Calculated properties

1. SbNS₂F₆ in C2/m: PET-OMat-S+D3(BJ) (machine-learned potential) volume 16.8 Å³ per atom
2. YScInN₃ in Imm2, -1.5% uniaxial strain along [001]: PBEsol mean electron effective mass 0.38 electron masses
3. Sn₄CGe₃ in P3m1, +1.8% shear strain between [0001] and [1-100]: PET-OMat-S (machine-learned potential) energy relative to the unstrained cell 0.632 meV/atom, shear stress 0.416 GPa
4. MnCdAl₂ in I4/mmm: HSE12s (remark: not the ground state; doubtful) volume 18.5 Å³ per atom
5. Rb2LiAlH6 in Fm-3m: r²SCAN mean electron effective mass 0.47 electron masses
6. WOBr₂I₂ in P1: LDA hole mass (harmonic mean over directions) 1.177 m_e
7. Pb₃ZnS₄ in Pmn2₁: PBEsol formation energy -0.51 eV per atom
8. TaTi3V6W2 in R-3m, R-3m order with 38% unlike pairs: HSE06 (remark: doubtful: it includes the strain energy of another functional's geometry) formation energy 0.00 eV per atom